DFT results

DFT-r2SCAN run on LaF3 [P63/m] finished: bulk modulus = 54 GPa [experimental value: LaF3 (P-3c1): bulk modulus = 100 GPa]
DFT-r2SCAN run on LiMnSe2 [Pbcn] finished: bulk modulus = 59 GPa
DFT-r2SCAN run on ZrMnSi [P-62m] finished: bulk modulus = 128 GPa
r2SCAN+rVV10 run on NaRu(OH)6 [R-3] finished: bulk modulus = 51 GPa